Task: estimate the r²SCAN result for ScNb<sub>2</sub>Pd (P4/mmm, no. 123).
Answer: volumetric mass density 7.74 g/cm^3, decomposition energy (negative if stable) 235 meV/atom, cohesive energy (E<sub>coh</sub>) 5.47 eV atom⁻¹ and Fermi-level density of states 0.78 per eV per atom

Q: What does GGA-PBEsol give for V<sub>7</sub>CrGa<sub>4</sub>N<sub>4</sub> (P6<sub>3</sub>mc, no. 186)?
A: The volumetric mass density is 6.84 g/cm^3, the decomposition energy (negative if stable) is 16 meV/atom and the Fermi-level density of states is 0.83 per eV per atom.

Task: estimate the r²SCAN+rVV10 result for BeAl<sub>2</sub>Sn<sub>2</sub>N<sub>4</sub> (Pmc2<sub>1</sub>, no. 26).
Answer: volumetric mass density 5.15 g/cm^3, decomposition energy (negative if stable) 53 meV/atom, cohesive energy (E<sub>coh</sub>) 5.10 eV atom⁻¹ and Fermi-level density of states 0.06 per eV per atom

Task: estimate the r²SCAN+rVV10 result for Li<sub>2</sub>CdSiTe<sub>4</sub> (I-42m, no. 121).
Answer: volumetric mass density 4.61 g/cm^3, decomposition energy (negative if stable) 10 meV/atom and cohesive energy (E<sub>coh</sub>) 3.03 eV atom⁻¹

Q: What does r²SCAN give for FeNi<sub>3</sub>As<sub>8</sub> (P2/m, no. 10)?
A: The volumetric mass density is 7.13 g/cm^3, the decomposition energy (negative if stable) is 10 meV/atom, the cohesive energy (E<sub>coh</sub>) is 3.70 eV atom⁻¹ and the Fermi-level density of states is 0.18 per eV per atom.

Q: What does r²SCAN+rVV10 give for BiSc<sub>3</sub>O<sub>6</sub> (Pc, no. 7)?
A: The volumetric mass density is 5.92 g/cm^3, the decomposition energy (negative if stable) is 42 meV/atom and the cohesive energy (E<sub>coh</sub>) is 6.46 eV atom⁻¹.

Task: estimate the r²SCAN+rVV10 result for YMoSbO<sub>7</sub> (P2<sub>1</sub>/c, no. 14).
Answer: volumetric mass density 5.57 g/cm^3, decomposition energy (negative if stable) 17 meV/atom and cohesive energy (E<sub>coh</sub>) 5.75 eV atom⁻¹

Q: What does r²SCAN give for AuSi (Cmcm, no. 63) (non-spin-polarized)?
A: The volumetric mass density is 9.62 g/cm^3, the cohesive energy (E<sub>coh</sub>) is 3.98 eV atom⁻¹ and the Fermi-level density of states is 0.345 per eV per atom.

Task: estimate the r²SCAN result for SrSn2Se5 (C2/c) (no spin).
Answer: volumetric mass density 5.24 g/cm^3 and cohesive energy (E<sub>coh</sub>) 3.49 eV atom⁻¹

Q: What does r²SCAN+U give for LaNi<sub>2</sub>O<sub>3</sub>(NO<sub>2</sub>) (P2<sub>1</sub>, no. 4)?
A: The volumetric mass density is 5.48 g/cm^3 and the decomposition energy (negative if stable) is 90 meV/atom.

Q: What does r²SCAN+rVV10 give for MnCuZnP<sub>2</sub> (C2/m, no. 12)?
A: The volumetric mass density is 5.18 g/cm^3, the decomposition energy (negative if stable) is 93 meV/atom, the cohesive energy (E<sub>coh</sub>) is 3.54 eV atom⁻¹ and the Fermi-level density of states is 0.26 per eV per atom.

Task: estimate the r²SCAN result for La3Si3Sb (Immm).
Answer: volumetric mass density 5.22 g/cm^3, decomposition energy (negative if stable) 87 meV/atom, cohesive energy (E<sub>coh</sub>) 4.95 eV atom⁻¹ and Fermi-level density of states 0.40 per eV per atom